Bi2SeS3 (space group Cm); r2SCAN+D3(BJ); formation energy per atom: -0.40 eV atom⁻¹
ilmenite-type CdSnO₃, Re_Cd, 1 out of 8; PET-OMat-S+D3(BJ) (machine-learned potential); substitution energy E_sub: 3.11 eV
monoclinic ordered Mg₀.₆Zn₀.₄ (space group C2/m), Cd_Zn, 1 out of 12; hybrid DFT (HSE06); mean density of states in a window of roughly ±0.4 eV centred on E_F: 0.267 states/eV per atom
trigonal HfTaS₂Te₂ (space group P3m1), neutral Ta_Te (next to 3 Ta), 24-atom supercell; r2SCAN+D3(BJ); mean density of states in a window of roughly ±0.4 eV centred on E_F: 0.375 states/eV per atom
tetragonal SnGeSi₂O₈ (space group P4̄); DSH; computed largest gap near E_F: 8.445 eV; computed energy gap between occupied and unoccupied states: 8.445 eV
tetragonal Au₂AgIn₂Sn (space group P4̄m2), neutral Sn_Ag, 24-atom supercell; r2SCAN+SOC (remark: doubtful); mean density of states in a window of roughly ±0.4 eV centred on E_F: 0.311 states/eV per atom
orthorhombic AuCuZn₂ (space group Pmmn); MVS; mean density of states in a window of roughly ±0.2 eV centred on E_F: 0.256 states/eV per atom
rhombohedral HfTeH₂ (space group R3m), (112̄0) slab, thickness t = 8.9 Å; DFT-LDA; IP: 4.97 eV
Ba2Au (space group I4/mcm), neutral Ba vacancy, 24-atom cell; DFT (r2SCAN); mean density of states in a window of roughly ±0.4 eV centred on E_F: 0.892 states/eV per atom
rhombohedral V₃AgS₆ (space group R3̄), (112̄0) slab, thickness t = 5.5 Å; DFT (r2SCAN) (remark: doubtful: the gap is so narrow that the bands may be crossed or inverted); computed lowest direct band-gap energy E_dir: 0.150 eV
hexagonal Ta₂Ni₃Al (space group P6₃/mmc); DFT (r2SCAN); lattice constant a: 4.871 Å; c lattice constant: 7.710 Å; density: 11.84 g/cm³; mean NN distance: 2.493 Å; minimum interatomic distance: 2.364 Å
orthorhombic Ir₂Si (space group Pnma); optB88-vdW; mean density of states in a window of roughly ±0.4 eV centred on E_F: 0.492 states/eV per atom
Ga2PAs, (010) film, about 14 Å thick ({11-20} on the underlying hexagonal axes); HISS; IP: 5.52 eV
Sr₂Ir, film with its surfaces parallel to the (110) planes, film thickness ~8 Å; PBEsol+SOC; computed VBM–CBM gap: 0.00 eV
orthorhombic InSbSe₃ (space group Cmc2₁), freestanding sheet, 2-layer stack; r2SCAN+D3(BJ); cleaving energy: 0.30 J m-2
Ti4GaGe7 (space group C2), neutral Ga vacancy, 48-atom cell; DFT (PBEsol); mean density of states in a window of roughly ±0.4 eV centred on E_F: 0.368 states/eV per atom
scheelite HoVO₄, (001) slab, thickness t = 11.1 Å; hybrid DFT (HSE06); conduction band minimum below the vacuum level: 4.05 eV
rhombohedral Mg₃Ni₂In₂ (space group R3̄m), (112̄0) slab, thickness t = 11.2 Å; DFT (PBEsol); mean density of states in a window of roughly ±0.2 eV centred on E_F: 0.447 states/eV per atom
orthorhombic In₃AlAs₃Sb (space group Pmm2), neutral V_In (next to 3 As and 1 Sb), 32-atom cell, chemical potentials of the pure elements; DFT (r2SCAN); E_form: 3.63 eV
CsRbCaCl₄, film with its surfaces parallel to the (100) planes, about 8 Å thick, with cadmium in place of the outermost calcium; DFT (PBEsol); mean NN distance: 2.816 Å; thickness between the outermost atoms: 5.451 Å; shortest interatomic distance between a substituted site and the remainder of the film: 2.510 Å
tetragonal DyRh₂Si₂ (space group I4/mmm), (100) slab, thickness t = 4.0 Å; DFT (r2SCAN); magnetic moment: 0.96 μ_B/atom
IrSb2 (space group P21/c), (010) surface, 9.8 Å film; TPSS (remark: doubtful: it includes the strain energy of another functional's geometry); surface energy γ: 1.12 J m-2
trigonal Mo₂CrRuN₄ (space group P3m1); hybrid DFT (HSE06); mean density of states in a window of roughly ±0.4 eV centred on E_F: 0.439 states/eV per atom
cubic Ba₂ScTiO₆ (space group Fm3̄m); AM05; mean density of states in a window of roughly ±0.4 eV centred on E_F: 0.670 states/eV per atom; largest single-site spin moment (m_max): 0.006 Bohr magnetons
tetragonal Ca₂PtNiN (space group P4/mmm), Pb_Pt, 1 out of 6; SG4; mean density of states in a window of roughly ±0.4 eV centred on E_F: 0.481 states/eV per atom
tetragonal Cd₂Sn₂S₃Te (space group P4mm); DFT (PBEsol); computed VBM–CBM gap: 0.00 eV
orthorhombic ordered MoS₀.₅Te₁.₅ (space group Pmn2₁); PET-OMat-S (machine-learned potential) (remark: doubtful: it includes the strain energy of another functional's geometry); formation energy per atom: -0.40 eV atom⁻¹
alpha-TeVO₄, In_V, 1 out of 8; r2SCAN+D3(BJ)-ATM (remark: doubtful); computed largest gap near E_F: 1.059 eV
orthorhombic NbW₂Mo₄ (space group Fmmm), (100) slab, thickness t = 7.9 Å; r2SCAN+SOC (remark: doubtful: it includes the strain energy of another functional's geometry); surface energy γ: 3.62 J m-2
cubic Mn₄Ru₈Sb₃As (space group Pm3̄m); DFT (PBEsol); magnetic moment: 1.00 μ_B/atom
trigonal Ti₂CF₂ (space group P3̄m1); DFT (r2SCAN) (remark: doubtful: it includes the strain energy of another functional's geometry); formation energy per atom: -2.44 eV atom⁻¹
orthorhombic Nb₃CN₂ (space group Immm); DFT (PBEsol); formation energy per atom: -1.05 eV atom⁻¹